DFT results

r²SCAN+rVV10 run on hydroxylated alpha-Al2O3 (0001) carrying 15.3 × 10¹⁴ bridging OH/cm², gain peak (mostly the O-H stretch of hydrogen-bonded OH bonded to two Al and Ru; the lower in wavenumber of 2 such) in the infrared difference spectrum (after less before, reacting groups only, field normal to the surface, 20 cm-1 line width) of the step O-H* + RuCp2 → O-Ru(C5H5)* + CpH, simulation cell of 1.4 nm² (remark: such values missed their lab check in r2SCAN+rVV10; the product may have lower forms) finished: harmonic wavenumber = 3511 cm-1
rev-vdW-DF2 run on low-cristobalite SiO2(101) (single-silanol coverage: 4.9 nm⁻²), band of the wag of SiH2 bonded to N and O (mixed with the C-C stretch of CH3 bonded to C; one mode per cell) at the reacting site after the step O-SiMe3* + SiH2(NEt2)2 → O-SiH2(NEt2)* + SiMe3(NEt2) (earlier: SiMe3(NMe2) binds at O-H and loses NMe2 as HNMe2), simulation cell of 1.6 nm² (remark: such values missed their lab check in r2SCAN+rVV10; the product may have lower forms) finished: harmonic wavenumber = 899 cm-1
HSE06-D3(BJ) run on bare (100) surface of MgO, band of the rock of CH3 bonded to Mg and Si (mixed with the rock of CH3 bonded to Si; the higher in wavenumber of 2 such; one mode per cell) at the reacting site after the step SiMe3(NMe2) → SiMe3* + NMe2*, simulation cell of 1.4 nm² (remark: such values missed their lab check in r2SCAN+rVV10; the product may have lower forms) finished: harmonic wavenumber = 866 cm-1
GGA-PBEsol run on β-Si3N4(0001) functionalized with NH2 at 6.0/nm² and NH at 6.0/nm², band of the scissor of NH2 bonded to Hf and Si (one mode per cell) at the reacting site after the step N-Hf(NH2)(NEtMe)2* + NH3 → N-Hf(NH2)2(NEtMe)* + HNEtMe (earlier: Hf(NEtMe)4 binds at N-H and loses NEtMe as HNEtMe, then NH3 replaces the grafted group's NEtMe with NH2, releasing HNEtMe), simulation cell of 1.5 nm² (remark: such values missed their lab check in r2SCAN+rVV10; the product may have lower forms) finished: harmonic wavenumber = 1510 cm-1
RPBE at r²SCAN's lattice run on wurtzite GaN (P63mc), Fe on Ga's site next to S on N's site, charge 0, Cs symmetry, local vibrational mode: the 3rd highest of 3, in a phonon gap (remark: its lab check passed, but had no case like this) finished: harmonic wavenumber = 396 cm-1
rev-vdW-DF2 run on a-HfO2 surface at a coverage of 6.7 OH/nm², band of the torsion of OH bonded to Hf (one mode per cell) at the reacting site before the step O-H* + HfCl4 → O-HfCl3* + HCl, simulation cell of 1.2 nm² (remark: such values missed their lab check in r2SCAN+rVV10; one small patch, and a learned potential made the glass) finished: harmonic wavenumber = 670 cm-1
r²SCAN+rVV10 run on a-InGaZnO4 surface at a coverage of 6.9 OH/nm², band of the C-C stretch of CH3 bonded to C (mixed with the rock of CH3 bonded to C; the higher in wavenumber of 2 such; one mode per cell) at the reacting site after the step O-AlMe(OiPr)* + H2O → O-Al(OH)(OiPr)* + CH4 (earlier: AlMe2(OiPr) monomer binds at O-H and loses Me as CH4), simulation cell of 1.2 nm² (remark: such values missed their lab check in r2SCAN+rVV10; one small patch, and a learned potential made the glass; the product may have lower forms) finished: harmonic wavenumber = 1161 cm-1, harmonic frequency with H replaced by D = 923 cm-1
GGA-PBEsol run on adsorbate-free Ir(111), band of the rock of CH3 bonded to Al and Ir (the lower in wavenumber of 2 such; one mode per cell) at the reacting site before the step Cl* + AlMe2* → AlMe2Cl (earlier: AlMe2Cl monomer dissociates at its bond to Cl), simulation cell of 1.0 nm² (remark: such values missed their lab check in r2SCAN+rVV10) finished: harmonic wavenumber = 671 cm-1
rev-vdW-DF2 run on Ru(0001) covered by a quarter monolayer of hcp-hollow O in a (2×2) structure, band of the bend of CH bonded to two C and Ru (mixed with the C-C stretch of CH bonded to two C and Ru; the highest in wavenumber of 5 such; 3 modes per cell) at the reacting site after the step RuCp2 → C10H9Ru* + H* (RuCp2 dissociates at a C-H bond of a ring), simulation cell of 1.0 nm² (remark: such values missed their lab check in r2SCAN+rVV10; the product may have lower forms) finished: intensity-weighted band centre (harmonic) = 1393 cm-1
r²SCAN run on zinc-blende AlAs (F-43m), C on As's site next to interstitial H, charge 0, C3v symmetry, local vibrational mode: the highest of 9, mainly a stretch of C-H finished: harmonic wavenumber = 2692 cm-1, ω_harm (64-site cell, 1 k-point) = 2716 cm-1, harmonic vibrational frequency of the deuterated defect (H → D) = 1971 cm-1, vibrational frequency in the harmonic approximation with the defect's C labelled as ¹³C rather than ¹²C = 2685 cm-1
HSE06 at r²SCAN's lattice run on zinc-blende InP, Be_In-P_In, charge -1, Cs symmetry, local vibrational mode: the highest of 13 found about its light atoms (remark: further local modes may be missing; the cell may be too small) finished: ω_harm (64-site cell, 1 k-point) = 484 cm-1
GGA-PBEsol run on bare p(2x2) Ge(100) slab with buckled Ge–Ge dimers, band of the antisymmetric N-C stretch of CH3 bonded to N (mixed with the rock of CH3 bonded to N; the lower in wavenumber of 2 such; one mode per cell) at the reacting site after the step Hf(NMe2)4 → Hf(NMe2)3* + NMe2*, simulation cell of 1.3 nm² (remark: another conformer than in r2SCAN+rVV10; the product may have lower forms) finished: harmonic wavenumber = 1016 cm-1
RPBE at r²SCAN's lattice run on 4H-SiC, As_Si-C_i, 4H polytype, charge 0, Cs symmetry, local vibrational mode: the highest of 2, mainly a stretch of C-C finished: harmonic wavenumber = 1414 cm-1
GGA-PBEsol run on bare Si(001)-2×1, band of the rock of AsH2 bonded to Si (one mode per cell) at the reacting site after the step AsH3(g) → AsH2* + H* (at the two atoms of one dimer (bare Si and bare C)), simulation cell of 2.4 nm² (remark: the product may have lower forms) finished: harmonic wavenumber = 607 cm-1
rev-vdW-DF2 run on adsorbate-free Mo(110), band of the rock of CH3 bonded to Al (the lower in wavenumber of 2 such; one mode per cell) at the reacting site after the step AlMe3 → AlMe2* + Me*, simulation cell of 1.1 nm² (remark: such values missed their lab check in r2SCAN+rVV10; the product may have lower forms) finished: harmonic wavenumber = 599 cm-1
GGA-PBEsol run on zincblende ZnS(110) surface with one H2S adsorbed per surface Zn atom and 1/3 of the molecules dissociated to SH + H, band of the S-H stretch of hydrogen-bonded SH2 bonded to Zn (one mode per cell) at the reacting site before the step S-H* + SiMe3(NMe2) → S-SiMe3* + HNMe2, simulation cell of 1.2 nm² finished: harmonic wavenumber = 2056 cm-1
r²SCAN run on hexagonal La2O3 (P-3m1), Si on La's site next to a vacancy of La, charge -2, C1 but nearly Cs symmetry, local vibrational mode: the 4th highest of 5 (remark: its lab check passed, but had no case like this) finished: harmonic wavenumber = 772 cm-1, harmonic vibrational frequency with silicon-30 substituted for the defect's silicon-28 atom = 767 cm-1